First-principles data

Crystal; Space group; Case; Method; Result
ClO3SeTb; Pnma, no. 62; -; DFT-r2SCAN; net magnetic moment 1.00 μB/atom
CoNiPt2(100) surface; I4/mmm, no. 139; 3.8 Å film; DFT-HSE06; calculated band gap 0.00 eV